{"formula": "Po2Bi2Se", "sg": "R-3m", "case": "neutral Po-on-Se antisite, 35-atom cell, from the pure elements", "xc": "rVV10", "formation energy [eV]": 0.72}
{"formula": "(110)-oriented triclinic La₆CN₂ surface", "sg": "P-1, No. 2", "case": "film thickness 9.2 Å", "xc": "r2SCAN", "remark": "doubtful: it includes the strain energy of another functional's geometry", "surface energy [J/m²]": 0.76}
{"formula": "VFe2Pt3", "sg": "P4/mmm", "case": "(101) surface, 10.5 Å film", "xc": "PBEsol", "surface energy [J/m²]": 2.62}
{"formula": "triclinic Te₂As₂S", "sg": "P-1, No. 2", "case": "two-dimensional (2D) nanosheet, 2L", "xc": "mBEEF", "ionization energy [eV]": 5.54}
{"formula": "rhombohedral KInO₂", "sg": "R-3m, No. 166", "case": "aluminum at the indium position, 1 out of 7", "xc": "DD-RSH-CAM", "calculated widest gap near the Fermi level [eV]": 5.370, "calculated gap between filled and empty levels [eV]": 5.370}
{"formula": "(001)-oriented orthorhombic Zr₃NbN₃ surface", "sg": "Cmcm, No. 63", "case": "film thickness 6.9 Å", "xc": "HSE06", "density of states within about 0.2 eV of the Fermi level [states/eV per atom]": 0.442}
{"formula": "hexagonal HoCuPb", "sg": "P6₃mc, No. 186", "xc": "PBEsol", "remark": "doubtful", "formation energy [eV per atom]": -0.45}
{"formula": "rhombohedral MgSnSi₂O₆", "sg": "R3, No. 146", "case": "two-dimensional (2D) nanosheet, 3L", "xc": "r2SCAN+rVV10", "remark": "doubtful", "ionization energy [eV]": 2.61}